Within r2SCAN+rVV10, for the best-conducting or the mean polarisation, NbPb$_{4}$Se$_{2}$ (P3m1) (wavelength: 633, thickness: 10) is found to have a lowest plasmon energy ħω_p (highest-conductivity or averaged polarization) of 8.94 eV.
Within r2SCAN, for the best-conducting or the mean polarisation, Ca3Hg2 (P4/mbm) is found to have a lowest plasmon energy ħω_p (highest-conductivity or averaged polarization) of 4.03 eV.
SrPtZn (Pnma) was studied in r2SCAN+rVV10, for the best-conducting or the mean polarisation (remark: above a zero of ε1 at 1.76 eV that is too damped to count), where its lowest plasmon energy ħω_p (highest-conductivity or averaged polarization) equals 6.90 eV.
Within r2SCAN, for the best-conducting or the mean polarisation, BaHg$_{2}$Tl$_{6}$ (P$\bar{3}$1m) (wavelength: 633, thickness: 10) is found to have a lowest plasmon energy ħω_p (highest-conductivity or averaged polarization) of 10.13 eV.
Within r2SCAN+rVV10, for the best-conducting or the mean polarisation, SrZr$_{2}$N$_{3}$ (P$\bar{3}$m1) is found to have a lowest plasmon energy ħω_p (highest-conductivity or averaged polarization) of 1.78 eV.
Within PBEsol, for the best-conducting or the mean polarisation, Y$_{2}$MgPd$_{2}$ (P4/mbm) (wavelength: 633, thickness: 10) is found to have a lowest plasmon energy ħω_p (highest-conductivity or averaged polarization) of 10.72 eV.
rock salt LuTe (Fm$\bar{3}$m) was studied in r2SCAN+rVV10, for the best-conducting or the mean polarisation, where its lowest plasmon energy ħω_p (highest-conductivity or averaged polarization) equals 2.66 eV.
Within r2SCAN, for the best-conducting or the mean polarisation, CaThSe$_{2}$ (R$\bar{3}$m) is found to have a lowest plasmon energy ħω_p (highest-conductivity or averaged polarization) of 1.87 eV.
Within PBEsol, for the best-conducting or the mean polarisation, LiRhAl2 (Fm-3m) (wavelength: 633, thickness: 10) (remark: above a zero of ε1 at 2.20 eV that is too damped to count) is found to have a lowest plasmon energy ħω_p (highest-conductivity or averaged polarization) of 18.17 eV.
C14 YMg$_{2}$ (P6$_{3}$/mmc) was studied in r2SCAN, for the best-conducting or the mean polarisation, where its lowest plasmon energy ħω_p (highest-conductivity or averaged polarization) equals 11.32 eV.
Mg$_{5}$InGa (P4/mmm) (wavelength: 250, thickness: 10) was studied in PBEsol, for the best-conducting or the mean polarisation (remark: above a zero of ε1 at 0.82 eV that is too damped to count), where its lowest plasmon energy ħω_p (highest-conductivity or averaged polarization) equals 11.36 eV.
ullmannite-type PdSbS (P2$_{1}$3) was studied in r2SCAN, for the best-conducting or the mean polarisation (remark: above a zero of ε1 at 0.26 eV that is too damped to count), where its lowest plasmon energy ħω_p (highest-conductivity or averaged polarization) equals 18.68 eV.
Within r2SCAN, for the best-conducting or the mean polarisation, HfTaB$_{4}$ (Immm) (remark: above a zero of ε1 at 2.80 eV that is too damped to count) is found to have a lowest plasmon energy ħω_p (highest-conductivity or averaged polarization) of 23.08 eV.
Within r2SCAN, for the best-conducting or the mean polarisation, Li$_{3}$CuAl$_{5}$ (P$\bar{3}$m1) is found to have a lowest plasmon energy ħω_p (highest-conductivity or averaged polarization) of 14.33 eV.
NbC (P6$_{3}$/mmc) was studied in r2SCAN, for the best-conducting or the mean polarisation (remark: above a zero of ε1 at 0.68 eV that is too damped to count), where its lowest plasmon energy ħω_p (highest-conductivity or averaged polarization) equals 23.88 eV.